formula, system, theory, remark, result
amorphous SiO₂ with 4.1 OH/nm², "GeH4 adsorbed, 1.45 nm² periodic slab, gas held at 10 Pa", transition-state theory on optB88-vdW//r2SCAN+rVV10, not checked against measurements; one patch of a glass that a learned potential made; the reference surface relaxed to a lower form; the slab has a lower form, "log10 θeq of the intact molecule at 250 °C, neglecting reactions -6.8"
amorphous Si3N4 with 4.3 NH2 and 4.3 NH per nm², "MoO2Cl2 adsorbed on a full inhibitor layer of benzoic acid (bound by PhCOOH + NH2* → C7H5O2* + NH3; 4.3 per nm²), less one molecule per cell,, 1.16 nm² cell, gas at 10 Pa", transition-state theory on HSE06-D3(BJ)//r2SCAN+rVV10, not checked against measurements; one patch of a glass that a learned potential made; the slab has a lower form; with estimated vibrations, "log10 θeq of the intact molecule at 400 °C, neglecting reactions -7.7"
"Ru (0001), bare", "isopropoxodimethylaluminium adsorbed on a full inhibitor layer of aniline (bound by aniline → C6H6N* + ½ H2; 1.9 per nm²), 1.57 nm² periodic slab, gas held at 10 Pa", transition-state theory on optB88-vdW//r2SCAN+rVV10, not checked against measurements; with estimated vibrations, "log10 θeq of the intact molecule at 250 °C, neglecting reactions 0.0"
"hydroxylated (1̄11) surface of monoclinic ZrO₂, with 4.5 bridging OH groups per nm²", "bis(ethylcyclopentadienyl)ruthenium adsorbed on a full inhibitor layer of acetylacetone (enol) (bound by Hacac + OH* → C5H7O2* + H2O; 3.0 per nm²), less one molecule per cell,, 1.33 nm² periodic slab, gas held at 10 Pa", transition-state theory on ωB97M-V//r2SCAN+rVV10, not checked against measurements; the reference layer relaxed to a lower form; with estimated vibrations, "log10 θeq of the intact molecule at 250 °C, neglecting reactions -5.1"
bare TiN(100), "MoCl5 adsorbed on a full inhibitor layer of pyrrole (bound by pyrrole → C4H4N* + ½ H2; 3.9 per nm²), 1.78 nm² cell, gas at 10 Pa", transition-state theory on r2SCAN+rVV10, not checked against measurements; with estimated vibrations, "log10 θeq of the intact molecule at 400 °C, neglecting reactions 0.0"
"Cu (111), bare", "tetrakis(dimethylamido)hafnium adsorbed on a full inhibitor layer of trichloro(propyl)silane (bound by Si(nPr)Cl3 → SiC3H7Cl2* + Cl*; 2.0 per nm²), less one molecule per cell,, 1.48 nm² periodic slab, gas held at 10 Pa", transition-state theory on rev-vdW-DF2//r2SCAN+rVV10, not checked against measurements; with estimated vibrations, "log10 θeq of the intact molecule at 250 °C, neglecting reactions -5.4"
amorphous Al2O3 with 7.2 OH per nm², "H2O adsorbed on a full inhibitor layer of ethanol (bound by EtOH + OH* → C2H5O* + H2O; 5.4 per nm²), 1.11 nm² cell, gas at 10 Pa", transition-state theory on r2SCAN+rVV10, this method missed its lab check on layers' densities and losses; one patch of a glass that a learned potential made; the reference surface relaxed to a lower form; the slab has a lower form, "log10 θeq of the intact molecule at 250 °C, neglecting reactions -4.1"
"W (110), bare", "bis(cyclopentadienyl)dimethylhafnium adsorbed on a full inhibitor layer of acetylacetone (enol) (bound by Hacac → C5H7O2* + ½ H2; 2.7 per nm²), 1.48 nm² periodic slab, gas held at 10 Pa", transition-state theory on rev-vdW-DF2//r2SCAN+rVV10, not checked against measurements; with estimated vibrations, "log10 θeq of the intact molecule at 250 °C, neglecting reactions -9.4"
"Mo (110), bare", "MoO2Cl2 adsorbed on a full inhibitor layer of chlorotrimethylsilane (bound by SiMe3Cl → SiC3H9* + Cl*; 2.0 per nm²), 1.54 nm² periodic slab, gas held at 10 Pa", transition-state theory on optB88-vdW//r2SCAN+rVV10, "not checked against measurements; the inhibitors move aside, over an unknown barrier; with estimated vibrations", "log10 θeq of the intact molecule at 400 °C, neglecting reactions 0.0"
amorphous HfO₂ with 6.7 OH/nm², "1,3-dimethylimidazol-2-ylidene adsorbed, 1.19 nm² periodic slab, gas held at 10 Pa", transition-state theory on r2SCAN+rVV10, not checked against measurements; one patch of a glass that a learned potential made, "log10 θeq of the intact molecule at 250 °C, neglecting reactions 0.0"
"amorphous WO₃ slab with a surface OH density of 4.1 per nm², modeling the native oxide on tungsten", "bis(cyclopentadienyl)dimethylhafnium adsorbed, 1.46 nm² periodic slab, gas held at 10 Pa", transition-state theory on optB88-vdW//r2SCAN+rVV10, not checked against measurements; one patch of a glass that a learned potential made, "log10 θeq of the intact molecule at 250 °C, neglecting reactions -4.2"